{"formula": "parallel bilayer of InSe in AbbA AbbA stacking", "case": "under a vertical pressure of 4 GPa, sites lettered from the bottom, anions in capitals", "xc": "DFT-LDA", "remark": "not checked against measurements", "energy (enthalpy) relative to AbbA BccB stacking [meV per unit cell]": 345.87, "spacing of the atomic planes bounding the van der Waals gap [Å]": 3.249}